DFT results

r2SCAN on HSE06 geometries gives a Mo interstitial defect (Mo_i) in monoclinic HfO2 (space group P2_1/c) (charge +3, spin 1/2, about C1 symmetry, nucleus: O with 1 Mo at 2.09 Å, 3 Hf at 2.10 to 2.28 Å and 1 O at 2.40 Å, 2.09 Å from the atom with the most spin) a quadrupole coupling eQVzz/h of ¹⁷O of -3.45 MHz and a net spin on the atom (in its Voronoi cell) of 0.032 electrons. r2SCAN on HSE06 geometries gives substitutional C on the Al site adjacent to a H interstitial defect (C_Al–H_i) in sapphire (Al2O3) (charge +1, spin 1/2, about C1 symmetry, nucleus: O with 1 C at 1.39 Å and 3 Al at 1.95 to 2.22 Å, 1.39 Å from the atom with the most spin) (remark: this charge is never the stable one) a quadrupole coupling eQVzz/h of ¹⁷O of -9.00 MHz and a net spin on the atom (in its Voronoi cell) of 0.066 electrons. r2SCAN on HSE06 geometries gives substitutional Si on the Ga site adjacent to a Zn-on-Ga antisite defect (Si_Ga–Zn_Ga) in monoclinic indium gallium zinc oxide (InGaZnO4) (space group P2/m) (Ga and Zn ordered in rows, charge +1, spin 1/2, about C1 symmetry, nucleus: O with 1 Ga at 1.94 Å and 2 Zn at 2.06 to 2.15 Å, with the most spin) a quadrupole coupling eQVzz/h of ¹⁷O of -7.49 MHz and a net spin on the atom (in its Voronoi cell) of 0.575 electrons. r2SCAN on HSE06 geometries predicts that substitutional Sn on the Si site adjacent to a F interstitial defect (Sn_Si–F_i) in α-quartz SiO2 (charge 0, spin 1/2, about C1 symmetry, nucleus: O with 1 Si at 1.68 Å and 1 Sn at 2.07 Å, with the most spin) (remark: HSE06, which gave the structure, may spread the hole too far) has a quadrupole coupling eQVzz/h of ¹⁷O of -9.55 MHz and a net spin on the atom (in its Voronoi cell) of 0.676 electrons. r2SCAN on HSE06 geometries predicts that substitutional Mn on the Zn site (Mn_Zn) in B4 ZnO (charge +2, spin 3/2, about Cs symmetry, nucleus: O with 1 Mn at 1.77 Å and 3 Zn at 2.13 to 2.15 Å, 1.77 Å from the atom with the most spin) has a quadrupole coupling eQVzz/h of ¹⁷O of -4.31 MHz and a net spin on the atom (in its Voronoi cell) of 0.033 electrons.